First-principles data

With DFT-HSE06, we obtain for the barium gallium hydride BaGaH$_{5}$ (space group Pmn2$_{1}$) a calculated band gap of 4.17 eV.
Calculations on Sc$_{2}$GeO$_{5}$ (space group C2/c) with DFT-r2SCAN yield a modulus of rigidity of 82 GPa and a Young's modulus of 215 GPa.